When a vacuum-separated Hf0.5Zr0.5O2 (111) slab containing 8 cation planes and constructed from the non-centrosymmetric orthorhombic structure (space group Pca2_1) (polar axis c, Hf and Zr in alternate planes, with 4 H2O taken up on each face and 1 × (H⁺ taken off on the positive face and H⁺ added on the negative face) per 45 Å² cell) is calculated with r2SCAN+rVV10 (remark: not checked against measurements), the ECN of cation layer 7 from the P+ surface is 6.7 and the ECN of cation layer 8 from the P+ surface is 6.7.